Computed values

monoclinic InCr₃S₅ (C2/m); r2SCAN (remark: has imaginary modes); maximum imaginary frequency in the phonon spectrum (given as negative) -16 cm^-1; frequency of the highest phonon mode 385 cm^-1; maximum ω_LO(Γ) 380 cm^-1
monoclinic Ca₂WO₅ (P2₁/c); r2SCAN (remark: has imaginary modes); maximum imaginary frequency in the phonon spectrum (given as negative) -103 cm^-1; frequency of the highest phonon mode 876 cm^-1
monoclinic CuGa(SO₄)₂ (C2/m); r2SCAN (remark: has imaginary modes); maximum imaginary frequency in the phonon spectrum (given as negative) -50 cm^-1; frequency of the highest phonon mode 1272 cm^-1; maximum ω_LO(Γ) 1272 cm^-1
orthorhombic PbHfF₆ (Cmme); r2SCAN (remark: has imaginary modes); maximum imaginary frequency in the phonon spectrum (given as negative) -29 cm^-1; frequency of the highest phonon mode 575 cm^-1
cubic Mn₃B₇O₁₃Br boracite; r²SCAN+U (remark: has imaginary modes); maximum imaginary frequency in the phonon spectrum (given as negative) -46 cm^-1; frequency of the highest phonon mode 1270 cm^-1
cubic barium yttrium tantalate (Ba₂YTaO₆) (Fm3̄m); r2SCAN (remark: has imaginary modes); maximum imaginary frequency in the phonon spectrum (given as negative) -74 cm^-1; frequency of the highest phonon mode 826 cm^-1
Sr2CoWO6 (C2/m); r²SCAN+U (remark: has imaginary modes); maximum imaginary frequency in the phonon spectrum (given as negative) -50 cm^-1; frequency of the highest phonon mode 842 cm^-1
Ba3VO5 (I4/mcm); r²SCAN+U (remark: has imaginary modes); maximum imaginary frequency in the phonon spectrum (given as negative) -91 cm^-1; frequency of the highest phonon mode 819 cm^-1; maximum ω_LO(Γ) 811 cm^-1
BiRuO4 (P21/c); r2SCAN (remark: has imaginary modes); maximum imaginary frequency in the phonon spectrum (given as negative) -15 cm^-1; frequency of the highest phonon mode 732 cm^-1
cubic potassium thioantimonate (K₃SbS₄) (I4̄3m); r²SCAN+rVV10 (remark: has imaginary modes); maximum imaginary frequency in the phonon spectrum (given as negative) -39 cm^-1; frequency of the highest phonon mode 378 cm^-1; maximum ω_LO(Γ) 378 cm^-1
hexagonal MgNi₆Si₆ (P6/mmm); r2SCAN (remark: has imaginary modes); maximum imaginary frequency in the phonon spectrum (given as negative) -100 cm^-1; frequency of the highest phonon mode 509 cm^-1
orthorhombic Rb₃IO₅ (Cmcm); r2SCAN (remark: has imaginary modes); maximum imaginary frequency in the phonon spectrum (given as negative) -31 cm^-1; frequency of the highest phonon mode 781 cm^-1; maximum ω_LO(Γ) 781 cm^-1
monoclinic CaN₂F₂ (C2/m); r²SCAN+rVV10 (remark: has imaginary modes); maximum imaginary frequency in the phonon spectrum (given as negative) -27 cm^-1; frequency of the highest phonon mode 2408 cm^-1
trigonal barium orthothiophosphate (Ba₃P₂S₈) (P3̄m1); r²SCAN+rVV10 (remark: has imaginary modes); maximum imaginary frequency in the phonon spectrum (given as negative) -41 cm^-1; frequency of the highest phonon mode 635 cm^-1; maximum ω_LO(Γ) 634 cm^-1
orthorhombic Ag₂SnTeS₂ (Imm2); r²SCAN+rVV10 (remark: has imaginary modes); maximum imaginary frequency in the phonon spectrum (given as negative) -10 cm^-1; frequency of the highest phonon mode 368 cm^-1; maximum ω_LO(Γ) 368 cm^-1
monoclinic Gd₃Si₂O₆Cl₅ (C2/m); r2SCAN (remark: has imaginary modes); maximum imaginary frequency in the phonon spectrum (given as negative) -99 cm^-1; frequency of the highest phonon mode 1138 cm^-1; maximum ω_LO(Γ) 1137 cm^-1
Ag2Cr2AsS6 (C2/m); r2SCAN (remark: has imaginary modes); maximum imaginary frequency in the phonon spectrum (given as negative) -13 cm^-1
NiV2O6·4H2O (C2/c); r²SCAN+U (remark: has imaginary modes); maximum imaginary frequency in the phonon spectrum (given as negative) -38 cm^-1; frequency of the highest phonon mode 3657 cm^-1; maximum ω_LO(Γ) 3657 cm^-1
monoclinic ZnScVO₄ (C2/m); r²SCAN+U (remark: has imaginary modes); maximum imaginary frequency in the phonon spectrum (given as negative) -384 cm^-1; frequency of the highest phonon mode 680 cm^-1; maximum ω_LO(Γ) 674 cm^-1
cubic Ba₂PrRuO₆ (Fm3̄m); r2SCAN (remark: has imaginary modes); maximum imaginary frequency in the phonon spectrum (given as negative) -92 cm^-1; frequency of the highest phonon mode 775 cm^-1
monoclinic TlFe₂Cl₈ (C2/m); r²SCAN+U+rVV10 (remark: has imaginary modes); maximum imaginary frequency in the phonon spectrum (given as negative) -11 cm^-1; frequency of the highest phonon mode 436 cm^-1; maximum ω_LO(Γ) 432 cm^-1
monoclinic Sr₂InTaO₆ (C2/m); r2SCAN (remark: has imaginary modes); maximum imaginary frequency in the phonon spectrum (given as negative) -67 cm^-1; frequency of the highest phonon mode 823 cm^-1
UN2 (Fm-3m); r2SCAN (remark: has imaginary modes); maximum imaginary frequency in the phonon spectrum (given as negative) -147 cm^-1; frequency of the highest phonon mode 701 cm^-1; maximum ω_LO(Γ) 588 cm^-1
Cu₃B₇O₁₃I boracite; r2SCAN (remark: has imaginary modes); maximum imaginary frequency in the phonon spectrum (given as negative) -74 cm^-1; frequency of the highest phonon mode 1242 cm^-1